{"compound": "a Σ5(210) grain boundary in Cu with S in hole 1 and its roomy atom taken out, in a 2-fold cell", "method": "PET-MAD (a learned potential)", "grain boundary segregation energy per defect [eV]": -0.84, "excess volume [Å]": 1.11}